PmPd7As2 (space group Fm-3m, cubic) was studied in a learned potential, at 300 K with vibrations, on a structure that the potential relaxed and DFT didn't, where its V(300 K) from an ML potential including phonons equals 16.44 A^3/atom. Ti7O9N2 (space group C2/m, monoclinic) was studied in r²SCAN, where its reflectance contrast between polarisations at 555 nm equals 30 points. Within r2SCAN+DMFT at 600 K with a fixed double counting, paramagnetic, with an assumed rate for phonons, Fe9Te8 (space group Fm-3m, cubic) (double counting: fixed, bands: r2scan, kelvin: 600) is found to have an electrical resistivity at 600 K from dynamical mean-field theory of 367 μΩ-cm and a paramagnetic DMFT Seebeck coefficient at 600 K of -15 μV K⁻¹. Within r2SCAN+U, graftonite ferrous orthophosphate (space group P21/c, monoclinic) is found to have a density of 3.92 g/cm3 and an energy above the lowest-energy combination of other phases of 15 meV per atom. Experiment gives Fe3(PO4)2 (sarcopside, P21/c) a density of 3.94 g/cm³ (calculated from X-ray cell). Within r2SCAN with independent particles and HSE06's gap, Zn3Ge2Te5 (space group R3m, rhombohedral) is found to have a spread of the absorption onset energy E_onset between polarisations of 0.23 eV, an ion-clamped dielectric constant within the independent-particle approximation (IPA) of 16.24, a photovoltaic efficiency limit for an absorber thickness of 30 nm of 22.9 % and an abs. coeff. (589 nm) of 55.63 per μm. Ta2Ni4Pt (space group C2/m, monoclinic) was studied in r²SCAN, where its rigidity modulus equals 88 GPa and its Young's modulus equals 236 GPa. Within r²SCAN, Hf2ZrC3 (space group P-3m1) is found to have an electrical resistivity of a square nanowire 8 nm wide at 300 K (r2SCAN) of 51.9 μΩ-cm. Li5GeP3 (space group Imm2, orthorhombic) was studied in r²SCAN, where its bulk elastic modulus equals 44 GPa. Within r²SCAN, KGeB6 (space group Cmce, orthorhombic) is found to have a density of 2.91 g/cm3, an energy above the lowest-energy combination of other phases of 181 meV per atom, a cohesive energy per atom of 5.13 eV per atom and a DOS(EF) of 0.12 per eV per atom. Ta2V4O9 (space group P-3c1) was studied in r2SCAN+U, where its average volume per atom equals 11.1 A^3/atom. LiHf3S6 (space group P-3m1, trigonal) was studied in r2SCAN+rVV10, where its density equals 6.04 g/cm3, its energy above the lowest-energy combination of other phases equals 17 meV per atom, its cohesive energy per atom equals 5.79 eV per atom and its DOS(EF) equals 0.26 per eV per atom. As4S5 (space group P21/m) was studied in a model fitted to full electron-phonon transport (PBEsol, on bands fitted to HSE06's), where its maximum p-type power factor (direction-averaged, from a model fitted to full matrix elements) equals 3.3 μW/(cm K²).